crystal, symmetry, system, theory, remark, result
Cr3Si-type Mo3Al, -, dilute limit of Mn doping, r²SCAN, it replaces Al, heat of solution at saturation 0.33 eV; change of volume 0.2 Å³ per solute atom; solute moment 3.5 μB
GdFeO3-type SrRuO3, -, dilute limit of Co doping, r²SCAN, it replaces Ru, heat of solution at saturation -0.20 eV; change of volume -0.9 Å³ per solute atom; solute moment 2.6 μB
ZrRh, Pnma, dilute limit of V doping, r²SCAN, it replaces Zr, heat of solution at saturation 0.91 eV; change of volume -6.9 Å³ per solute atom; solute moment 1.6 μB
NaLuPd6O8, Pm-3, dilute limit of Ti doping, r²SCAN, it replaces Lu, heat of solution at saturation 2.29 eV; change of volume -2.0 Å³ per solute atom
antiperovskite Ba3SnO, Pm-3m, dilute limit of Co doping, r2SCAN+rVV10, it replaces Sn, heat of solution at saturation 1.76 eV; change of volume -1.2 Å³ per solute atom; solute moment 1.8 μB
ZrMn6Ge6, P6/mmm, dilute B_Ge, r²SCAN, -, heat of solution at saturation 1.87 eV; change of volume -9.8 Å³ per solute atom
L12 Pt3Ag, -, dilute limit of Si doping, r²SCAN, it replaces Ag, heat of solution at saturation 1.16 eV; change of volume -4.1 Å³ per solute atom
L10 MnAl, -, dilute limit of Sn doping, r²SCAN, it replaces Al, heat of solution at saturation 0.43 eV; change of volume 9.3 Å³ per solute atom
Ta5N6, P63/mcm, dilute Y solute on Ta's site, r²SCAN, -, heat of solution at saturation 0.46 eV; change of volume 6.3 Å³ per solute atom
Nb2B3, Cmcm, dilute limit of Cu doping, r²SCAN, it replaces B, heat of solution at saturation 1.09 eV; change of volume 7.7 Å³ per solute atom
V2AlC MAX phase, P6_3/mmc, dilute limit of Bi doping, r²SCAN, it replaces Al, heat of solution at saturation 1.30 eV; change of volume 7.1 Å³ per solute atom
T1-Mo5Si3, -, dilute limit of Zr doping, r²SCAN, it replaces Mo, heat of solution at saturation 0.67 eV; change of volume 6.2 Å³ per solute atom
MnAuSb, F-43m, dilute Ge solute, r²SCAN, it replaces Sb, heat of solution at saturation 0.00 eV; change of volume -8.6 Å³ per solute atom
V2GaC, P63/mmc, dilute Al solute, r²SCAN, it replaces Ga, heat of solution at saturation 0.04 eV; change of volume -0.2 Å³ per solute atom
WFe2 Laves phase, -, dilute limit of Cu doping, r²SCAN, it replaces Fe, heat of solution at saturation 0.43 eV; change of volume -1.9 Å³ per solute atom
kagome CoSn, -, dilute limit of Si doping, r²SCAN, it replaces Sn, heat of solution at saturation 0.76 eV; change of volume -10.1 Å³ per solute atom
hexagonal Laves phase TaFe2, -, dilute limit of Al doping, r²SCAN, it replaces Fe, heat of solution at saturation 0.13 eV; change of volume 0.3 Å³ per solute atom
ZrGe2, Cmcm, dilute limit of P doping, r²SCAN, it replaces Ge, heat of solution at saturation 1.13 eV; change of volume -2.6 Å³ per solute atom
La2Zn6Ge3, P-62m, dilute C solute on Ge's site, r²SCAN, -, heat of solution at saturation 2.64 eV; change of volume -11.9 Å³ per solute atom
WC-type MoN, P-6m2, dilute substitutional vanadium on the Mo site, r²SCAN, -, heat of solution at saturation -0.40 eV; change of volume -3.0 Å³ per solute atom
eta2-CuAl, -, dilute limit of Bi doping, r²SCAN, it replaces Al, heat of solution at saturation 1.85 eV; change of volume 13.8 Å³ per solute atom
orthorhombic MnAl6, -, dilute limit of Ru doping, r²SCAN, it replaces Mn, heat of solution at saturation -0.14 eV; change of volume 0.0 Å³ per solute atom
Mg2Pt, I4/mcm, dilute limit of Mo doping, r²SCAN, it replaces Mg, heat of solution at saturation 2.22 eV; change of volume -3.8 Å³ per solute atom; solute moment 2.1 μB
AlTi7N8, Fm-3m, dilute Cu solute, r²SCAN, it replaces Al, heat of solution at saturation 0.59 eV; change of volume 2.5 Å³ per solute atom